r2SCAN run on MgCdAs4 (2 2 1) surface [#17] (remark: may be polar) finished: surface energy = 0.60 J/m²
r2SCAN+rVV10 run on TaNi5TeSe [#65] finished: magnetic moment per atom = 0.00 Bohr magnetons per atom
r2SCAN run on CsNb7W2Si18N36 [P-6m2] finished: crystallographic density Dx = 4.10 g/cm^3, energy relative to competing phases = 65 meV per atom, cohesive energy per atom = 6.13 eV per atom
DD-r2SCANH with spin-orbit coupling run on Mg2Zn2Ta2O9 [#165] finished: difference between the lowest direct and fundamental band gaps (E_dir − Eg) in DD-r2SCANH = 0.23 eV
r2SCAN run on Tl2GeO3 (0 1 0) surface [#36] finished: surface energy = 0.23 J/m²
r2SCAN run on La4Si3O12 [I-43d] finished: magnetic moment per atom = 0.00 Bohr magnetons per atom
r2SCAN run on Ba5PbBi6O17F [#1] finished: crystallographic density Dx = 8.00 g/cm^3, cohesive energy per atom = 4.45 eV per atom
r2SCAN+rVV10 run on Cs2CaSnI6 [#14] finished: modulus of rigidity = 7 GPa, elastic modulus = 19 GPa